DFT results

With a fit to the RPA's screening (on r²SCAN's bands), we obtain for YSc₃O₆ (P2₁/m) an inverse range of the screening of 1.47 Å⁻¹. With HSE06, we obtain for K₂TeO₃ (potassium tellurate(IV)) (P-3) a theoretical least direct gap of 4.98 eV and a theoretical band gap with spin-orbit coupling of 4.75 eV. Calculations on Li₇AsN₄ (P-43m) with r²SCAN yield a volume of 9.0 Å³ per atom. Calculations on Ti₃Bi (Cmcm) with r²SCAN yield an elongation of the equilibrium shape of 1.35, a flatness of the equilibrium shape of 1.1, a share of the equilibrium shape on its main form of face of 39.6 %, a mean surface energy of the equilibrium shape of 1.02 J/m² and a formation energy of a 5 nm particle of 0.012 eV per atom. Calculations on AlSb₃O₆ (Cmc2₁) with r²SCAN with spin-orbit coupling yield a spin splitting at the valence edge in r2SCAN of 3 meV, a spin splitting at the conduction edge in r2SCAN of 52 meV and a valley splitting of the valence edge in r2SCAN of 0.000 meV. With r²SCAN, we obtain for a (110)-oriented cubic antiperovskite Sr₃BiN surface an ionization potential of 1.84 eV. Calculations on Sc5AsTe5 (C2/m) with r²SCAN yield a volume of 26.4 Å³ per atom. Calculations on ThTiO₄ (I4₁/amd) with HSE06 yield a theoretical band gap of 5.50 eV.